Computed values

one Fe atom on free-standing monolayer graphene with a V2 defect singly H-terminated at all 4 rim sites (where it lands) was studied in r²SCAN+rVV10 (remark: this method missed its lab check), where its distance from the sheet's mid-plane equals 0.19 Å. Within HSE06//r²SCAN+rVV10, initially bare a-Al<sub>2</sub>O<sub>3</sub> with 14.4 HF adsorbed per nm² (1.11 nm² cell) (remark: a rebuilt layer, which a real surface needn't reach; one patch of a glass that a learned potential made; the slab may be too thin) is found to have an E<sub>HOMO</sub> of the slab's top half (vs. vacuum level) of -8.25 eV and a conduction band edge of the slab's upper half on the absolute (vacuum) scale of -1.77 eV. Within ωB97X-D3(BJ), gaseous MoCpCl(CO)3 (name: tricarbonylchloro(cyclopentadienyl)molybdenum) is found to have a maximum C-Mo-Cl angle of 136 °, a smallest angle at Mo between C and a Cp ring centroid of 113 °, a maximum C–Mo–Cp_cent angle of 125 ° and a ∠(Cl–Mo–Cp_cent) of 111 °. A substrate-free layer, 1.21 nm thick, parallel to the (110) plane of nickel monoaluminide (space group Pm-3m) (6 atomic layers, with 8.6 Cl atoms/nm² adsorbed in an ordered layer on the top face, 300 K, current along [1-10]) was studied in DFT-r2SCAN (remark: not checked against measurements; the adsorbed atoms are so close that they probably repel and overlap), where its ballistic electrical conductance per unit width with a rigid -0.2 eV shift of the Fermi level equals 9.91 G₀/nm, its ballistic electrical conductance per unit width with a rigid -0.1 eV shift of the Fermi level equals 9.64 G₀/nm, its ballistic electrical conductance per unit width with a rigid +0.1 eV shift of the Fermi level equals 11.1 G₀/nm and its ballistic electrical conductance per unit width with a rigid +0.2 eV shift of the Fermi level equals 11.1 G₀/nm. CH<sub>2</sub>C(O)CC(C)O* → CHC(O)CC(C)O* + H* on Mo(321) was studied in r²SCAN+rVV10//rev-vdW-DF2 (remark: not checked against measurements), where its surface reaction energy ΔE, each adsorbate in its own cell equals -0.66 eV. Pt adatom on free-standing 1L 1H-WSe<sub>2</sub> with a WSe6 nanopore (one W and all six Se bonded to it absent) was studied in rev-vdW-DF2 on r²SCAN+rVV10 geometries (remark: the same calculation in r2SCAN+rVV10 missed its lab check; the empty opening is metastable), where its binding strength at the deepest site, measured from the isolated atom (positive if bound) equals 7.49 eV and its energy relative to an adatom on the pristine sheet at its deepest site equals -4.82 eV. the loss of one H atom from adsorbed CH<sub>3</sub>O to the N/Ti-terminated TiN(100) surface, leaving HCHO* and H* was studied in harmonic transition-state theory on optB88-vdW//rev-vdW-DF2 (remark: the same calculation in rev-vdW-DF2 missed its lab check on barriers), where its log10 of the rate constant of the forward reaction in s⁻¹ at 200 °C equals -6.2, its log10 of the rate constant of the forward reaction in s⁻¹ at 300 °C equals -3.2, its log10 of the rate constant of the forward reaction in s⁻¹ at 400 °C equals -1.0 and its log10 of the backward rate constant in site⁻¹ s⁻¹ at 300 °C and unit coverages equals 7.4. Tc<sub>Si</sub> in diamond cubic silicon (charge 0, spin 1/2, about D2d symmetry, nucleus: Si with 4 Si at 2.36 Å, 5.93 Å from the atom with the most spin, mean of 4 alike) was studied in r²SCAN on HSE06 geometries (remark: the isotropic part lacks core polarization), where its ²⁹Si a<sub>iso</sub> equals -1.42 MHz and its A<sub>dip</sub>(²⁹Si) (A∥ = A<sub>iso</sub> + 2A_dip) equals -0.56 MHz. An O atom (neighbours Ga at 1.87 Å (which has 3 O), Ga at 1.89 Å (5 O), Ga at 1.89 Å (5 O); 2.86 Å from the defect) at an O vacancy holding one H (charge 0; as H on metal; the missing O was bonded to 2 Ga and 1 Zn; nearest metals Ga at 1.6 Å, Ga at 1.8 Å, Zn at 2.2 Å, Ga at 2.9 Å and Ga at 3.1 Å) in amorphous gallium-zinc oxide (5:1 Ga:Zn) was studied in LAK on r²SCAN geometries (remark: not checked against measurements; a learned potential made the glass; it may ionize in a larger cell; this form is never the stable one in HSE06), where its ¹⁷O isotropic hyperfine coupling constant equals -63.9 MHz, its ¹⁷O hyperfine coupling A<sub>xx</sub> (smallest-magnitude principal value) equals -50.8 MHz, its principal ¹⁷O hyperfine coupling constant of intermediate magnitude equals -51.5 MHz and its largest-magnitude ¹⁷O A-tensor principal component equals -89.4 MHz. Within harmonic transition-state theory on r²SCAN+rVV10//rev-vdW-DF2, the reaction cyclo[C(C(CH)(CH2))CCHC(CH3)CHCH]* → cyclo[C(C(CH)(CH2))CCHC(CH2)CHCH]* + H* on Ru(10-15) (remark: the same calculation in rev-vdW-DF2 missed its lab check on barriers) is found to have a log10 of the rate constant of the forward reaction in s⁻¹ at 200 °C of 7.7, a log10 of the rate constant of the forward reaction in s⁻¹ at 300 °C of 8.6, a log10 of the rate constant of the forward reaction in s⁻¹ at 400 °C of 9.2 and a log10 of the backward rate constant in site⁻¹ s⁻¹ at 300 °C and unit coverages of 3.2. the aqueous equilibrium C5H11NO2S ⇌ C5H10NO2S⁻ + H⁺ (ligand, in any protonation state: L-methioninate) was studied in ωB97M-V/SMD//B3LYP-D4 with 12 explicit outer waters plus a DLPNO-CCSD(T) correction found without them (remark: the method's mean absolute error on like measurements is 1.0 log units), where its −log K<sub>a</sub> at 25 °C equals 9.5. a slab model of the orthorhombic Pca21 ZrO<sub>2</sub> (010) surface (free-standing, 4 cation layers) (polar axis c, with 2 × (O replaced by 2 F) on each face per 27 Å² cell) was studied in r²SCAN+rVV10 (remark: not checked against measurements; it may have no barrier to the lower form; only metastable), where its mean bond length of F bound to 1 cation (at the face with the higher vacuum level) equals 1.88 Å, its mean Bader charge of F bound to 1 cation (at the face with the higher vacuum level) equals -0.65 e, its ⟨d<sub>M</sub>–F⟩ for μ_2-F at the higher-E<sub>vac</sub> surface equals 2.14 Å, its average Bader charge of F bonded to 2 cations at the surface with the higher vacuum level equals -0.75 e, its ⟨d<sub>M</sub>–O⟩ for μ_4-O at the higher-E<sub>vac</sub> surface equals 2.19 Å and its average Bader charge of O bonded to 4 cations at the surface with the higher vacuum level equals -1.35 e.